DFT results

We ran r2SCAN meta-GGA on an O atom (bonded to 3 In and 1 Zn; 2.47 Å from the defect) at two interstitial H from a split H2 (charge 0; as one H on metal and a hydroxyl; the metals nearest to either H are Zn at 1.7 Å, Zn at 1.8 Å, In at 2.7 Å, Zn at 2.7 Å and Zn at 2.7 Å) in amorphous multicomponent oxide with In, Ga and Zn cations in a mole ratio of 5:1:6 (remark: such values missed their lab check; a learned potential made the glass) and found that its ¹⁷O quadrupole coupling constant (C_Q) is 3.26 MHz and its quadrupole asymmetry parameter η is 0.38. When an O atom (bonded to 1 In and 3 Zn; 2.24 Å from the defect) at an O vacancy holding one H (charge -1; as H on metal; the missing O was bonded to 3 In and 1 Zn; nearest metals In at 2.0 Å, Zn at 2.4 Å, In at 2.4 Å, In at 2.5 Å and Zn at 2.9 Å) in amorphous In-Ga-Zn oxide (In:Ga:Zn = 2:1:3) is calculated with HSE06 on r2SCAN geometries (remark: such values missed their lab check; a learned potential made the glass; metals trap two of the electrons, and in HSE06 such forms are almost never as stable as charge +1; includes a lasting rearrangement of the glass), the ¹⁷O quadrupole coupling constant (C_Q) is 2.98 MHz. We ran r2SCAN meta-GGA on an O atom (bonded to 1 Ga and 2 Zn; 3.03 Å from the defect) at an O vacancy (charge +2; the missing O was bonded to 1 Ga and 2 Zn; nearest metals Zn at 1.8 Å, Zn at 1.8 Å, Ga at 2.9 Å, Zn at 3.1 Å and Zn at 3.5 Å) in non-crystalline Ga-Zn oxide of metal composition Ga:Zn = 1:5 (remark: such values missed their lab check; a learned potential made the glass) and found that its ¹⁷O quadrupole coupling constant (C_Q) is 4.29 MHz and its quadrupole asymmetry parameter η is 0.73. When an O atom (bonded to 1 In, 1 Ga and 1 Zn at 1.89 to 2.05 Å) in amorphous multicomponent oxide with In, Ga and Zn cations in a mole ratio of 1:2:1 (defect-free, melt-quenched sample 7) is calculated with LAK on r2SCAN geometries (remark: such values missed their lab check; a learned potential made the glass), the ¹⁷O quadrupole coupling constant (C_Q) is 4.78 MHz. We ran HSE06 on r2SCAN geometries on an O atom (bonded to 4 Zn; 3.17 Å from the defect) at interstitial H (charge -1; as a hydroxyl; nearest metals Zn at 2.5 Å, Ga at 2.5 Å, Zn at 2.6 Å, Zn at 2.7 Å and Zn at 3.0 Å) in amorphous Ga-Zn oxide (Ga:Zn = 1:2) (remark: such values missed their lab check; a learned potential made the glass; metals trap two of the electrons, and in HSE06 such forms are almost never as stable as charge +1; includes a lasting rearrangement of the glass) and found that its ¹⁷O quadrupole coupling constant (C_Q) is 1.91 MHz. When an O atom (bonded to 1 In and 2 Ga; 2.94 Å from the defect) at an O vacancy holding one H (charge -1; as H on metal; the missing O was bonded to 3 In; nearest metals In at 1.8 Å, In at 2.3 Å, In at 2.5 Å, Zn at 2.9 Å and Ga at 3.0 Å) in amorphous multicomponent oxide with In, Ga and Zn cations in a mole ratio of 2:3:1 is calculated with r2SCAN meta-GGA (remark: such values missed their lab check; a learned potential made the glass; metals trap two of the electrons, and in HSE06 such forms are almost never as stable as charge +1), the ¹⁷O quadrupole coupling constant (C_Q) is 5.99 MHz and the quadrupole asymmetry parameter η is 0.15. We ran r2SCAN meta-GGA on an O atom (bonded to 1 In and 2 Ga; 3.84 Å from the defect) at interstitial H (charge -1; as a hydroxyl; nearest metals Ga at 2.4 Å, Ga at 2.6 Å, Ga at 2.6 Å, In at 2.7 Å and In at 3.4 Å) in amorphous In-Ga oxide (In:Ga = 1:1) (remark: such values missed their lab check; a learned potential made the glass; metals trap two of the electrons, and in HSE06 such forms are almost never as stable as charge +1) and found that its ¹⁷O quadrupole coupling constant (C_Q) is 4.91 MHz and its quadrupole asymmetry parameter η is 0.43. When an O atom (bonded to 3 Ga; 3.68 Å from the defect) at interstitial H (charge -1; as a hydroxyl; nearest metals Ga at 2.3 Å, Ga at 2.6 Å, In at 2.7 Å, Ga at 2.8 Å and Ga at 3.1 Å) in non-crystalline In-Ga oxide of metal composition In:Ga = 1:5 is calculated with r2SCAN meta-GGA (remark: such values missed their lab check; a learned potential made the glass; metals trap two of the electrons, and in HSE06 such forms are almost never as stable as charge +1), the ¹⁷O quadrupole coupling constant (C_Q) is 5.14 MHz and the quadrupole asymmetry parameter η is 0.74.